Calculated properties

formula & symmetry & system & method & remark & result \\
\hline
trigonal In2Ga2AsSb3(11-20) & P3m1, trigonal & d_slab = 11.0 Å & HSE06 & doubtful: it includes the strain energy of another functional's geometry & E_surf 0.3 J m⁻² \\
CaCo2SiGe & I4mm & neutral Ge vacancy, 25-atom cell & r2SCAN & - & mean density of states in a window of roughly ±0.4 eV centred on E_F 0.586 states/eV per atom \\